Computed values

gas-phase oxidative addition Ru(PhEt) + Cl2 → Ru(PhEt)Cl2, PhEt: ethylbenzene by PBE0-D3(BJ)//ωB97X-D3(BJ) (ωB97X-V for some structures) (remark: the same calculation in ωB97M-V missed its lab check on transition metals' reaction enthalpies) -> ΔH of reaction at 298 K -504.9 kJ mol⁻¹
vapor-phase ligand metathesis of TaI5 with BCl3 giving TaClI4 and BCl2I by CCSD(T)//ωB97X-D3(BJ) (remark: not checked against measurements) -> ΔH of reaction at 298 K 14.7 kJ mol⁻¹
gas-phase ligand exchange Rh(hfac)(CO)2 + Si2H6 → RhH(CO)2 + CF3C(O)CHC(CF3)OSiH2SiH3, hfac: hexafluoroacetylacetonate by PBE0-D3(BJ)//ωB97X-D3(BJ) (remark: not checked against measurements) -> ΔH of reaction at 298 K 122.7 kJ mol⁻¹
gas-phase reaction Hf(CH3O)(MeCp)2(CH3) + cyclo[CH2SiH2CH2SiH2] → Hf(CH2SiH2CH2SiH2(cyclo[CHCHCHCHC(CH3)]))(CH3O)(MeCp)(CH3), second reactant: a molecular model of a carbosilane ring of two Si; surface modeled: a low-k organosilicate by ωB97M-V//ωB97X-D3(BJ) (remark: not checked against measurements) -> ΔH of reaction at 298 K 38.5 kJ mol⁻¹, Gibbs free energy change for the reaction at 100 °C and 1 bar 96.1 kJ mol⁻¹, Gibbs free energy change for the reaction at 200 °C and 1 bar 113.1 kJ mol⁻¹, Gibbs free energy change for the reaction at 300 °C and 1 bar 130.2 kJ mol⁻¹, Gibbs free energy change for the reaction at 400 °C and 1 bar 147.4 kJ mol⁻¹
vapor-phase ligand metathesis of InH2Cl with AlH3 giving InH3 and AlH2Cl by PBE0-D3(BJ)//ωB97X-D3(BJ) (remark: not checked against measurements) -> ΔH of reaction at 298 K -37.9 kJ mol⁻¹
formation of Ti(CH2)Cl3 and NH3 from Ti(CH3)Cl3 and NH2 via gas-phase abstraction by PW6B95-D3(BJ)//ωB97X-D3(BJ) (remark: the same calculation in ωB97M-V missed its lab check on transition metals' reaction enthalpies) -> ΔH of reaction at 298 K -32.3 kJ mol⁻¹
gas-phase abstraction SiH(N(CH3)2)3 + NH2 → SiH(N(CH2)(CH3))(N(CH3)2)2 + NH3 by PW6B95-D3(BJ)//ωB97X-D3(BJ) -> ΔH of reaction at 298 K -70.8 kJ mol⁻¹
gas-phase addition reaction of WOCl4 with HF giving W(OH)Cl4F by r²SCAN-D4//ωB97X-D3(BJ) (remark: not checked against measurements) -> ΔH of reaction at 298 K -23.6 kJ mol⁻¹
gas-phase reaction Rh(hfac)(CO) + SiH2Cl2 → Rh(SiH2Cl)(hfac)Cl(CO), hfac: hexafluoroacetylacetonate by PW6B95-D3(BJ)//ωB97X-D3(BJ) (remark: the same calculation in ωB97M-V missed its lab check on transition metals' reaction enthalpies) -> ΔH of reaction at 298 K -106.2 kJ mol⁻¹
gas-phase abstraction reaction between Co(acac)2 and OH producing Co(CH3C(O)CHC(CH2)O)(acac) plus H2O, acac: acetylacetonate by r²SCAN-D4//ωB97X-D3(BJ) (remark: the same calculation in ωB97M-V missed its lab check on transition metals' reaction enthalpies) -> ΔH of reaction at 298 K -111.3 kJ mol⁻¹
reaction of MoOF4 with SiH2Cl2 to form MoO(SiHCl2)F3 and HF in the gas phase by PW6B95-D3(BJ)//ωB97X-D3(BJ) (remark: not checked against measurements) -> ΔH of reaction at 298 K 86.5 kJ mol⁻¹
the gas-phase reaction RhF3 + H2 → RhHF2 + HF by CCSD(T)//PBE0-D3(BJ) (remark: not checked against measurements; the program warned about an electronic state; a large T1 diagnostic) -> enthalpy change of the reaction at 298 K -103.5 kJ mol⁻¹